{"compound": "Ti5Nb3C2N6", "space_group": "Pm, No. 6", "system": "antimony incorporated on the niobium sublattice (next to 1 C and 5 N), substituted fraction x = 1/6", "method": "HSE", "DOS near E_F (about ±0.4 eV) [states/eV per atom]": 0.303}
{"compound": "Cr3NAs", "space_group": "I4/mcm, No. 140", "method": "r²SCAN", "DOS near E_F (about ±0.4 eV) [states/eV per atom]": 0.711, "spin polarization near E_F [%]": 5.21, "max. atomic spin moment m_s [μB]": 2.422}
{"compound": "Mg2MnAu9", "space_group": "P4/mmm", "system": "neutral Au vacancy (site 1 of 4), 24-atom cell", "method": "r²SCAN", "remark": "doubtful", "DOS near E_F (about ±0.4 eV) [states/eV per atom]": 0.285}
{"compound": "Mg4Pt5Al", "space_group": "P4/mmm, No. 123", "system": "neutral magnesium antisite on the aluminum site, 40-atom simulation cell", "method": "HSEsol", "DOS near E_F (about ±0.4 eV) [states/eV per atom]": 0.199}
{"compound": "CaLa2Cu4Si4", "space_group": "Immm, No. 71", "system": "neutral copper vacancy defect (4-fold site), 33-atom simulation cell", "method": "r²SCAN", "DOS near E_F (about ±0.4 eV) [states/eV per atom]": 0.440}
{"compound": "Ca2Ni4AlSi3", "space_group": "C222, No. 21", "system": "germanium incorporated on the silicon sublattice (4-fold site), substituted fraction x = 1/9", "method": "HSE", "DOS near E_F (about ±0.4 eV) [states/eV per atom]": 0.467}
{"compound": "Zr5C3N2", "space_group": "R-3m, No. 166", "method": "r²SCAN+SOC", "DOS near E_F (about ±0.4 eV) [states/eV per atom]": 0.219}
{"compound": "TaNb2Mo2Si10", "space_group": "Fmmm, No. 69", "method": "HSE", "DOS near E_F (about ±0.4 eV) [states/eV per atom]": 0.227}
{"compound": "Hf2TlC", "space_group": "P63/mmc", "system": "S substituting for C, 25% S", "method": "OFR2", "DOS near E_F (about ±0.4 eV) [states/eV per atom]": 0.367}
{"compound": "NaCd4As3", "space_group": "R-3m, No. 166", "system": "mercury incorporated on the cadmium sublattice (3-fold site), substituted fraction x = 1/16", "method": "r²SCAN", "DOS near E_F (about ±0.4 eV) [states/eV per atom]": 0.053}
{"compound": "W3ReS2Se6", "space_group": "Pm", "system": "neutral Se vacancy (site 1 of 6), 24-atom cell", "method": "optB88-vdW", "remark": "doubtful: the cells may differ in a second way, such as a distortion that only some of them made, so their differences needn't come from the stated change", "DOS near E_F (about ±0.4 eV) [states/eV per atom]": 0.271}
{"compound": "SrCu3", "space_group": "C2/m, No. 12", "system": "neutral copper vacancy defect (site 4 of 4), 36-atom simulation cell", "method": "GGA-PBEsol", "DOS near E_F (about ±0.4 eV) [states/eV per atom]": 0.455}
{"compound": "B2 cobalt aluminide", "system": "hafnium incorporated on the aluminum sublattice, dopant: Hf, 6.25%", "method": "r²SCAN", "DOS near E_F (about ±0.4 eV) [states/eV per atom]": 0.512}
{"compound": "MnPd5S", "space_group": "P4/mmm, No. 123", "system": "vanadium incorporated on the manganese sublattice, substituted fraction x = 1/4", "method": "optPBE-vdW", "DOS near E_F (about ±0.4 eV) [states/eV per atom]": 0.574, "spin polarization near E_F [%]": 25.38, "total magnetization of the cell [μB]": 15.71, "max. atomic spin moment m_s [μB]": 4.064}
{"compound": "Sn7Ge2Si5", "space_group": "Imm2", "system": "As substituting for Sn (site 6 of 7), 1 in 14", "method": "r²SCAN", "DOS near E_F (about ±0.4 eV) [states/eV per atom]": 0.192}
{"compound": "Ga4NAs3", "space_group": "Amm2, No. 38", "system": "neutral arsenic vacancy defect (site 2 of 2), 32-atom simulation cell", "method": "HSE", "DOS near E_F (about ±0.4 eV) [states/eV per atom]": 0.081}
{"compound": "Ti5Co3", "space_group": "P4/mmm, No. 123", "method": "r²SCAN+rVV10", "DOS near E_F (about ±0.4 eV) [states/eV per atom]": 0.754, "spin polarization near E_F [%]": 18.59, "max. atomic spin moment m_s [μB]": 1.343}
{"compound": "Pt7Cu5", "space_group": "Pmm2, No. 25", "method": "optB88-vdW", "DOS near E_F (about ±0.4 eV) [states/eV per atom]": 0.761}
{"compound": "ordered Y4Ge2.5Sn0.5", "space_group": "I-4, No. 82", "system": "neutral tin antisite on the germanium site (site 1 of 2), 28-atom simulation cell", "method": "BEEF-vdW", "DOS near E_F (about ±0.4 eV) [states/eV per atom]": 0.455}
{"compound": "Sc2HfZr3Zn6", "space_group": "I4mm", "method": "HSE", "DOS near E_F (about ±0.4 eV) [states/eV per atom]": 0.492, "enthalpy of mixing ΔH_mix from the P4/mmm end members ScZr2Zn3 and ScHf2Zn3 [meV atom⁻¹]": -0.646}
{"compound": "YIr2", "space_group": "P63/mmc, No. 194", "system": "tantalum incorporated on the yttrium sublattice, dopant: Ta, 25%", "method": "WC", "DOS near E_F (about ±0.4 eV) [states/eV per atom]": 0.697}
{"compound": "Au8Cu7Mo", "space_group": "I4/mmm, No. 139", "system": "middle dopant pair", "method": "HSE", "DOS near E_F (about ±0.4 eV) [states/eV per atom]": 0.297}
{"compound": "TiWCoPtSi4", "space_group": "Cm", "method": "r²SCAN", "DOS near E_F (about ±0.4 eV) [states/eV per atom]": 0.493}
{"compound": "IrCoGa2", "space_group": "Fm-3m, No. 225", "method": "DFT-LDA", "DOS near E_F (about ±0.4 eV) [states/eV per atom]": 0.548, "max. atomic spin moment m_s [μB]": 0.000}